Calculated properties

H2 adsorbed on Ru(10-11) | RPBE//rev-vdW-DF2 (remark: the same calculation in rev-vdW-DF2 missed its lab check on binding energies; some starts fell apart, so it may be short-lived) | harmonic free energy of adsorption at 10 Pa (200 °C): 0.61 eV | harmonic free energy of adsorption at 10 Pa (300 °C): 0.80 eV | harmonic free energy of adsorption at 10 Pa (400 °C): 0.99 eV
HI adsorbed on Mo(110) | rev-vdW-DF2 (remark: this method missed its lab check on binding energies; some starts fell apart, so it may be short-lived) | harmonic free energy of adsorption at 10 Pa (200 °C): 0.18 eV | harmonic free energy of adsorption at 10 Pa (300 °C): 0.40 eV | harmonic free energy of adsorption at 10 Pa (400 °C): 0.63 eV
CO2 adsorbate on a Mo/Si-terminated (110) slab of tetragonal MoSi2 | rev-vdW-DF2 (remark: this method missed its lab check on binding energies) | harmonic free energy of adsorption at 10 Pa (200 °C): 0.25 eV | harmonic free energy of adsorption at 10 Pa (300 °C): 0.51 eV | harmonic free energy of adsorption at 10 Pa (400 °C): 0.76 eV
Al(N(CH3)2)Cl2 on the Al-terminated RuAl(100) surface | r²SCAN+rVV10//rev-vdW-DF2 (remark: the same calculation in rev-vdW-DF2 missed its lab check on binding energies) | harmonic free energy of adsorption at 10 Pa (200 °C): -1.58 eV | harmonic free energy of adsorption at 10 Pa (300 °C): -1.29 eV | harmonic free energy of adsorption at 10 Pa (400 °C): -0.99 eV
surface-bound Al(CH3CH(CH3)O)Cl2 on the (110) facet of gamma-phase TiAl terminated by aluminum atoms | optB88-vdW//rev-vdW-DF2 (remark: the same calculation in rev-vdW-DF2 missed its lab check on binding energies) | harmonic free energy of adsorption at 10 Pa (200 °C): -1.24 eV | harmonic free energy of adsorption at 10 Pa (300 °C): -0.95 eV | harmonic free energy of adsorption at 10 Pa (400 °C): -0.66 eV
N2H4 adsorbed on Rh(211) | RPBE//rev-vdW-DF2 (remark: the same calculation in rev-vdW-DF2 missed its lab check on binding energies) | harmonic free energy of adsorption at 10 Pa (200 °C): 0.34 eV | harmonic free energy of adsorption at 10 Pa (300 °C): 0.59 eV | harmonic free energy of adsorption at 10 Pa (400 °C): 0.84 eV
Al(N(CH3)2)Cl2 on the Al/Ni-terminated NiAl(110) surface | optB88-vdW//rev-vdW-DF2 (remark: the same calculation in rev-vdW-DF2 missed its lab check on binding energies) | harmonic free energy of adsorption at 10 Pa (200 °C): -0.84 eV | harmonic free energy of adsorption at 10 Pa (300 °C): -0.56 eV | harmonic free energy of adsorption at 10 Pa (400 °C): -0.28 eV
MoOI3 adsorbed on Si-terminated Mo3Si(110) | RPBE//rev-vdW-DF2 (remark: the same calculation in rev-vdW-DF2 missed its lab check on binding energies) | harmonic free energy of adsorption at 10 Pa (200 °C): -0.36 eV | harmonic free energy of adsorption at 10 Pa (300 °C): -0.04 eV | harmonic free energy of adsorption at 10 Pa (400 °C): 0.27 eV